At the HSE level, rhombohedral ZnInPTe [R3m] shows a formation energy per atom of -0.5 eV/atom.